Simulation summary

| crystal | symmetry | theory | remark | E_f [eV atom⁻¹] | experiment |
|---|---|---|---|---|---|
| Zn3S2Se | Cmc21, No. 36 | HSE06 | - | -0.9 | - |
| Ba4AgAu3As2P2 | Imm2 | HSE06 | doubtful: it includes the strain energy of another functional's geometry | -1.0 | - |
| ZrSiO4 | I-4m2, No. 119 | r²SCAN | - | -3.1 | ZrSiO4 (phase not stated): formation enthalpy -2033.4 kJ/mol (298 K) |
| Mg2SnGeO6 | R3 | TM | doubtful: the cell isn't fully relaxed | -2.3 | - |
| SnGe2Br6 | C2/m, No. 12 | LDA | doubtful: it includes the strain energy of another functional's geometry | -0.9 | - |
| Ti2CuPtGa2 | P-6m2, No. 187 | GGA-PBEsol | - | -0.6 | - |
| YNi4Ge | Cmmm | MACE-MPA-0 (machine-learned potential) | - | -0.5 | - |
| ordered AlSb0.25As0.75 | P21, No. 4 | GGA-PBEsol | - | -0.2 | - |
| CaZnGe2 | R-3m, No. 166 | HSE06 | - | -0.2 | - |
| NiAl | Amm2, No. 38 | HSE06 | - | -0.2 | NiAl (Pm-3m): formation enthalpy -28.1 kcal/mol (298 K) |
| Al3BN2P2 | P-4m2 | BEEF-vdW | - | -0.7 | - |
| Ge2As2S2Te3 | R3m, No. 160 | r2SCAN+rVV10 | - | 0.0 | - |
| Ge3SSeTe | Cm | GGA-PBEsol | - | -0.2 | - |
| BaCO3 | Imm2, No. 44 | HSE06 | - | -2.3 | BaCO3 (witherite, Pnma): formation enthalpy -1216.3 kJ/mol, or -2.5212 eV/atom (298 K) |
| SrZrPt2Zn2 | P-3m1 | PET-OMAD-S (machine-learned potential) | - | -0.7 | - |
| CaLa | P-6m2, No. 187 | r²SCAN | - | 0.1 | - |
| H2Hg2O3 | P-3m1, No. 164 | rVV10 | - | -0.6 | - |
| SnPb2SSeTe | Amm2, No. 38 | HSE06 | - | -0.4 | - |
| ordered Sr1.5Ca0.5Li | P4/mmm, No. 123 | GGA-PBEsol | - | 0.0 | - |
| SrNiGa3 | I4mm, No. 107 | SevenNet-l3i5 (machine-learned potential) | - | -0.5 | - |
| SnSi3O8 | Pmmm | MS-B86bl | - | -2.1 | - |
| Sn3Ge3S2Se2Te2 | Cm, No. 8 | HSE06 | doubtful: it relaxed to a cell whose proportions differ from the given one's by over 8% | -0.2 | - |
| ordered Mg0.25Cd0.75O | Pmmm, No. 47 | GGA-PBEsol | - | -1.5 | - |
| Pt2IrSi3 | P4/mmm, No. 123 | r2SCAN-L | - | -0.1 | - |
| Zr4CdAg | P4/mmm | GGA-PBEsol | - | -0.1 | - |
| rocksalt MgSe | Fm-3m, No. 225 | PET-OMAD-S+D3(BJ) (machine-learned potential) | - | -1.3 | formation enthalpy -272.3 kJ/mol, or -1.411 eV/atom (rocksalt, 298 K) |
| RuPtGaGe | F-43m, No. 216 | MS2 | - | -0.3 | - |
| VInBiF6 | P3, No. 143 | r²SCAN | - | -2.5 | - |
| HfNb3PdIn | P1, No. 1 | r2SCAN+SOC | doubtful: it includes the strain energy of another functional's geometry | -0.2 | - |
| V3Al | Pm-3n | r²SCAN | doubtful | -0.2 | - |
| VMo5 | Cmmm, No. 65 | RPA@r2SCAN | - | -0.1 | - |
| RhAuCuZn | Pmmm | r²SCAN | - | -0.2 | - |